Computed values

| Formula | Space group | Case | Method | Result |
|---|---|---|---|---|
| cadmium zinc telluride Cd2ZnTe3 | Cm | -0.5% strain applied along the [001] axis | DFT (PBE) | distance from Zn to its farthest first-shell neighbor 2.743 angstrom; average strain perpendicular to the loading direction 0.158 % |
| ordered ZnSe0.6Te0.4 | Imm2 | - | r2SCAN meta-GGA | distance from Zn to its farthest first-shell neighbor 2.635 angstrom |
| ordered Cd0.1Zn0.9 | Amm2 | (001) plane strained biaxially by -1.5% | r2SCAN meta-GGA | distance from Zn to its farthest first-shell neighbor 3.300 angstrom; lattice strain Δd/d0 of the (001) planes 3.213 % |
| orthorhombic zinc germanium dinitride | - | (001) plane strained biaxially by -1% | DFT (PBE) | distance from Zn to its farthest first-shell neighbor 2.060 angstrom; lattice strain Δd/d0 of the (001) planes 0.463 % |
| tin zinc oxide SnZnO2 | Pm | at 4 gigapascals | PBE+D3(BJ) | distance from Zn to its farthest first-shell neighbor 2.110 angstrom; volume change -6.271 % |
| CdZn2O3 | Imm2 | +1.5% biaxial strain in the (001) plane | DFT (PBEsol) | distance from Zn to its farthest first-shell neighbor 1.984 angstrom; lattice strain Δd/d0 of the (001) planes -2.468 % |
| ordered Mg0.5Zn0.5O | Pmmn | (010) plane strained biaxially by -2% | DFT (PBEsol) | distance from Zn to its farthest first-shell neighbor 2.161 angstrom; lattice strain Δd/d0 of the (010) planes 1.931 % |
| magnesium mercury zinc sulfide MgHg3Zn4S8 | Pm | +2.25% strain applied along the [100] axis | DFT (PBEsol) | distance from Zn to its farthest first-shell neighbor 2.422 angstrom; average strain perpendicular to the loading direction -0.746 % |
| anhydrous zinc sulfate (ZnSO4) | Pnma | (100) plane strained biaxially by -1% | DFT (PBE) | distance from Zn to its farthest first-shell neighbor 2.308 angstrom; lattice strain Δd/d0 of the (100) planes 0.687 % |
| Zn2Hg2SeTe3 | Pm | (001) plane strained biaxially by +2% | DFT (PBE) | distance from Zn to its farthest first-shell neighbor 2.766 angstrom; lattice strain Δd/d0 of the (001) planes -1.316 % |
| magnesium cadmium zinc telluride MgCdZn2Te4 | Pm | (001) plane strained biaxially by -2.25% | DFT (PBE) | distance from Zn to its farthest first-shell neighbor 2.671 angstrom; lattice strain Δd/d0 of the (001) planes 1.897 % |
| magnesium zinc oxide MgZn5O6 | Cm | -2% strain applied along the [100] axis | DFT (PBEsol) | distance from Zn to its farthest first-shell neighbor 1.988 angstrom; average strain perpendicular to the loading direction 0.712 % |